Task: estimate the r2SCAN result for BiGaO3 in Cm.
Answer: formation energy -1.66 eV/atom

Q: What does r²SCAN+rVV10 give for Ba1 F6 Te1 in R-3m?
A: The formation energy is -2.96 eV/atom.

Q: What does r2SCAN give for H5 La3 Mn2 Si2 in I4/mmm?
A: The formation energy is -0.69 eV/atom.

Task: estimate the r²SCAN+rVV10 result for Eu2FeO4 in I4/mmm.
Answer: formation energy -2.79 eV/atom

Q: What does r²SCAN+rVV10 give for ε-Hf₃N₂?
A: The formation energy is -1.68 eV/atom.

Task: estimate the r²SCAN+rVV10 result for BiAl4Se5 in P1.
Answer: formation energy -0.78 eV/atom

Task: estimate the HSE06 result for Be2 Ga1 Li1 Se4 in I-4.
Answer: formation energy -0.96 eV/atom

Task: estimate the r2SCAN result for Ni2 Tl1 Y1 in Pmma.
Answer: formation energy -0.33 eV/atom

Q: What does r2SCAN give for LiCuSc2Se4 in R3m?
A: The formation energy is -1.55 eV/atom.

Task: estimate the r²SCAN+rVV10 result for Bi2 S3 in C2/c.
Answer: formation energy -0.36 eV/atom
When Bi2 S3 (Pnma) is measured, the formation enthalpy is -143 kJ/mol (298 K).

Q: What does r²SCANh give for Mg2 Nb8 O16 Ti1 in P2?
A: The formation energy is -2.75 eV/atom.

Task: estimate the r2SCAN result for Fe1 Ni1 Si2 in P2₁ (no spin).
Answer: formation energy -0.39 eV/atom

Task: estimate the r2SCAN result for TlAgSe in P63/mmc.
Answer: formation energy -0.31 eV/atom
When TlAgSe (phase not stated) is measured, the formation enthalpy is -0.257 eV/atom (298 K, EMF).

Task: estimate the r2SCAN result for B2 Co3 Ta1 in R-3m.
Answer: formation energy -0.40 eV/atom

Q: What does PBE give for B4 Cr4 Si1 in Immm?
A: The formation energy is -0.47 eV/atom.

Task: estimate the r²SCAN+rVV10 result for alpha-MnSe.
Answer: formation energy -0.90 eV/atom
In the lab, it shows a formation enthalpy of -178 kJ/mol.